At the r2SCAN+U level, As2 Ba1 O10 V2 (Cc) shows a largest altermagnetic band splitting of 0.01 eV, an average AM spin splitting of 0.001 eV and an energy by which the lowest altermagnetic ordering is favored over its best non-AM competitor of 0.2 meV per magnetic atom. At the r2SCAN+U level, Co1 F1 O3 Ti1 (Cc) shows a largest altermagnetic band splitting of 0.43 eV, an average AM spin splitting of 0.071 eV and an energy by which the lowest altermagnetic ordering is favored over its best non-AM competitor of 8.7 meV per magnetic atom.